Computed values

When Fe4NiP (space group P3m1) is calculated with r2SCAN, the V/N is 11.2 Å^3/atom.
We ran r2SCAN on LuCo4B (space group P6/mmm, #191) and found that its density is 9.75 g cm⁻³, its decomposition energy (negative if stable) is 50 meV atom⁻¹, its cohesive energy (E_coh) is 5.14 eV per atom and its DOS(EF) is 0.59 per eV per atom.